Computed values

CaGePdSn in Cmc21 | SOGGA | N(E) within ~0.4 eV of EF: 0.361 states/eV per atom
Ga5Al3N6As2 in P3m1, S substituting for As (next to 4 Ga), 1 in 6 | DFT (PBEsol) | N(E) within ~0.4 eV of EF: 0.099 states/eV per atom
Co2GaSc3 in P4/mmm | HSE06 hybrid DFT | N(E) within ~0.4 eV of EF: 0.352 states/eV per atom | spin polarization near the Fermi level: 25.02 % | largest local magnetic moment (spin contribution): 1.652 μB
Te4Zr5 in I4/m, Bi substituting for Zr (12-fold site), 1 in 15 | r2SCAN meta-GGA | N(E) within ~0.4 eV of EF: 0.552 states/eV per atom